Simulation summary

formula & space group & method & bulk modulus B0 [GPa] \\
\hline
Cu3NbTe2Se2 & Cmm2 & r²SCAN+rVV10 & 40 \\
monoclinic Sc4SiTeSe2 & P2/m, monoclinic & r2SCAN & 78 \\
Y4PtAu3 & Pmm2 & r2SCAN & 94 \\
Sn3O4 & Pbam & r2SCAN & 41 \\
tetragonal Mg2InTaN4 (magnesium indium tantalum nitride) & I-42m, tetragonal & r2SCAN & 140 \\
monoclinic Ag-Au-Zn compound Ag2Au6Zn3 & C2/m, monoclinic & r2SCAN & 130 \\
rhombohedral Ba3LaBiS6 (barium lanthanum bismuth sulfide) & R-3c, rhombohedral & r²SCAN+rVV10 & 49 \\
cubic V2Si2O7 & Fd-3m, cubic & r²SCAN+U & 282 \\